First-principles data

Task: estimate the DFT-r2SCAN result for FeGaB (Pnma).
Answer: volumetric mass density 7.43 g/cm^3, decomposition energy ΔE_d (compound minus competing phases) 352 meV atom⁻¹, E_coh 4.39 eV atom⁻¹ and N(E_F) 0.50 per eV per atom

Q: What does r2SCAN+rVV10 give for Mo(NH3)4O(OH)·2H2O (#8)?
A: The G is 12 GPa and the elastic modulus (E) is 31 GPa.

Task: estimate the DFT-r2SCAN result for Ru2CrSi (Fm-3m).
Answer: bulk modulus K 273 GPa

Q: What does DFT-r2SCAN give for PaIr3B2 (#191)?
A: The formation energy is -0.22 eV atom⁻¹.

Task: estimate the r2SCAN+rVV10 result for BiCu4O3 (#2).
Answer: volumetric mass density 8.05 g/cm^3, decomposition energy ΔE_d (compound minus competing phases) 72 meV atom⁻¹, E_coh 4.11 eV atom⁻¹ and N(E_F) 0.04 per eV per atom

Task: estimate the r2SCAN+U+rVV10 result for CoSnF7 (#52).
Answer: formation energy -2.36 eV atom⁻¹

Task: estimate the DFT-r2SCAN result for Zn2AsN3 (#36).
Answer: bulk modulus K 170 GPa

Task: estimate the DFT-r2SCAN result for InRhTiO5 (P-1).
Answer: volumetric mass density 6.18 g/cm^3, decomposition energy ΔE_d (compound minus competing phases) 55 meV atom⁻¹ and E_coh 5.39 eV atom⁻¹

Task: estimate the DFT-r2SCAN result for Cu2Te (Fm-3m).
Answer: volumetric mass density 7.39 g/cm^3 and E_coh 3.26 eV atom⁻¹
In experiments on Cu2Te (hexagonal, P6/mmm), the density is 7.41 g/cm³ (calculated density). In experiments on Cu2Te (phase not stated), the cohesive energy is 3.18 eV per atom (heats of formation).

Task: estimate the HSE06+D3 result for Al2TiS4 (#62).
Answer: calculated smallest direct gap 1.59 eV and volumetric mass density 2.99 g/cm^3

Task: estimate the DFT-r2SCAN result for Mo2N (#194).
Answer: total magnetic moment per atom 0.00 μB per atom

Q: What does DFT-r2SCAN give for SmMo2Fe10 (#71)?
A: The volumetric mass density is 8.34 g/cm^3, the decomposition energy ΔE_d (compound minus competing phases) is 78 meV atom⁻¹ and the N(E_F) is 0.64 per eV per atom.
Experiment gives SmMo2Fe10 (ThMn12 type, I4/mmm) a density of 8.4387 g/cm³ (theoretical density from lattice constants).